DFT results

Calculations on the (111) surface plane of Al12AsIO24Sr8 (#215) with r2SCAN (remark: may be polar) yield an E_surf of 1.27 J/m^2.

With r2SCAN+rVV10, we obtain for GeO7SSe (#147) a shear modulus of elasticity of 32 GPa and a Young's modulus of 76 GPa.

With r2SCAN, we obtain for CmC6 (#63) a mean specific surface energy of the Wulff polyhedron of 1.17 J/m^2, a surface area fraction of the dominant form on the equilibrium crystal shape of 42 %, a Wulff shape flatness of 2.57, an elongation of the crystal's equilibrium form of 1.39, a sphericity of the Wulff shape of 0.76 and a 5 nm particle formation energy of 0.110 eV atom⁻¹.

With HSE06, we obtain for PdF2 (Pbca) a ΔHf of -1.38 eV atom⁻¹. When PdF2 (phase not stated) is measured, the formation enthalpy is -112 kcal/mol (298 K).

With r2SCAN+rVV10, we obtain for GeV2O7 (C2/m) a ΔHf of -2.21 eV atom⁻¹.

Calculations on N at an interstitial site in Mg3Si2Y4 (#38) with r2SCAN yield a single-atom nitrogen binding energy in the host of 3.43 eV, a relaxation volume of one N interstitial of -1.7 Å^3 and a net spin moment change of the simulation cell after inserting one nitrogen atom of 0.26 Bohr magnetons.

With HSE06, we obtain for S7Se48 (#5) a calculated smallest direct gap of 2.70 eV, a calculated band gap with SOC of 2.55 eV, a crystallographic density Dx of 3.51 g/cm^3 and a signed distance to the hull of all other phases (positive above) of 4 meV per atom.

Calculations on GeSe2 (P42/nmc) with HSE06 yield a calculated band gap of 1.09 eV. When GeSe2 (amorphous) is measured, the optical gap is 2.24 eV (298 K, approximate).

Calculations on AlCO21V5Zn5 (#1) with r2SCANh yield a calculated smallest direct gap of 2.58 eV, a crystallographic density Dx of 4.24 g/cm^3 and a signed distance to the hull of all other phases (positive above) of 89 meV per atom.

With r2SCAN, we obtain for H at an interstitial site in GdLuO3 (#62) a single-atom hydrogen binding energy in the host of -2.42 eV, a relaxation volume of one H interstitial of 5.8 Å^3 and a net spin moment change of the simulation cell after inserting one hydrogen atom of 1 Bohr magnetons.

With PBEsol, we obtain for Sb2SiV4 (#140) a V/N of 15.7 Å³/atom.

With r2SCAN, we obtain for BaO11P2Ta2 (#166) a shear modulus of elasticity of 55 GPa and a Young's modulus of 137 GPa.

Calculations on CuS2Ta (#164) with r2SCAN yield a V/N of 17.7 Å³/atom.

With r2SCAN, we obtain for cadmium hafnate (#148) a shallow-donor binding energy in the hydrogenic effective-mass approximation of 33.4 meV, an effective donor Bohr radius aD of 14.0 Å and an effective static dielectric constant seen by a point charge of 15.2.

Calculations on the (0001) surface plane of Fe5Ge2Ti3 (#166) (non-spin-polarized) with r2SCAN (remark: may be polar) yield an E_surf of 3.19 J/m^2.

Calculations on Al2CdTe4 (#121) (carriers: holes) with HSE06 yield a hole mass mh along the lowest-mass direction with the HSE06 hybrid functional of 0.46 mₑ, a largest principal hole effective mass (HSE06) of 0.81 mₑ, an assured hole DOS mass mdh calculated with the HSE06 hybrid functional of 0.45 mₑ, a p-type Fermi surface complexity factor calculated with the HSE06 hybrid functional of 0.8, an assured hole Fermi surface complexity factor (HSE06) of 0.8 and a minimum vertical separation between the two highest valence bands near the VBM (HSE06) of 0.13 eV.

Calculations on GaTeCl (Pnnm) with r2SCAN yield a compression modulus of 16 GPa.

With r2SCAN+rVV10, we obtain for the (001) surface plane of AsGa3Mo3Si2 (#5) an E_surf of 2.18 J/m^2.

Calculations on the (001) surface plane of CdCl2H4I2O (#12) with r2SCAN+rVV10 yield an ionization energy (IE) calculated with a semilocal XC functional of 8.59 eV and an electron affinity Eea calculated with a semilocal XC functional of 6.03 eV.

Calculations on AgIn2MgO12V3 (#15) (elements: metals) with PBEsol yield a lowest energy change on exchanging the positions of two dissimilar atoms of -0.02 eV.

Calculations on FGaO4W (#15) with r2SCAN yield a ΔHf of -2.33 eV atom⁻¹.

Calculations on Al15IrO40Ti8 (#1) with HSE06 yield a ΔHf of -3.04 eV atom⁻¹.

Calculations on Fe2Ge2Yb (#139) with r2SCAN yield a magnetization M of 1.11 μB/atom.

Calculations on the (001) surface plane of Hf4NiTe3 (#129) (non-spin-polarized) with r2SCAN+rVV10 yield an E_surf of 0.24 J/m^2.